Simulation summary

r²SCAN gives a (010) slab of CdMgTe2 (#12) (slab thickness = 4.2 Å) an ionization energy of 5.18 eV. r²SCAN gives a (010) slab of ZnBeTe2 (#33) (slab thickness = 12.4 Å) an ionization energy of 5.54 eV. MS0 gives a (010) slab of Zn2MgSe2Te (#8) (slab thickness = 6.2 Å) an ionization energy of 5.81 eV. rVV10 gives a (11-20) slab of Li6AsSb (#187) (slab thickness = 11.2 Å) an ionization energy of 4.34 eV. r²SCAN predicts that a (11-20) slab of InCdTlBr6 (#149) (slab thickness = 14.0 Å) has an ionization energy of 7.30 eV. HISS predicts that a substitutional P impurity at the Se site (site 2 of 2) in a sheet of Mo2SSe2Te (1-in-12 replacement) (remark: doubtful) has an ionization energy of 5.47 eV. rVV10 predicts that a 2D form of ZrIn2I6 (#148) (N = 4 layers) has an ionization energy of 5.71 eV. WC predicts that a (110) slab of Hg2SeTe (#122) (slab thickness = 9.0 Å) has an ionization energy of 5.22 eV. HSE06 predicts that a (111) slab of Se (#221) (slab thickness = 9.7 Å) has an ionization energy of 6.33 eV. As measured, Se (phase not stated) has an ionisation energy of 6 eV (photoemission threshold). r²SCAN gives a (010) slab of BaSI (#12) (slab thickness = 9.5 Å) an ionization energy of 4.55 eV. HSE06 predicts that a (11-20) slab of KICl2 (#194) (slab thickness = 7.5 Å) has an ionization energy of 6.49 eV. r²SCAN gives a (11-20) slab of Ru2SrO6 (#162) (slab thickness = 5.2 Å) an ionization energy of 5.31 eV. HSE06 gives a (100) surface slab of BiCdBaF (≈9-Å-thick layer with the outermost Bi substituted by P, indices in the ordered crystal's lattice basis) an ionization energy of 2.65 eV. r²SCAN+D3(BJ) predicts that a 2D form of PtTeSe4 (#2) (N = 3 layers) has an ionization energy of 5.08 eV. PBEsol+D3 gives a 2D form of Ga4Te2SeS an ionization energy of 5.45 eV. rSCAN gives a sheet of C2N2H5Cl (Cmc21) (1 layer) (remark: doubtful) an ionization energy of 7.75 eV.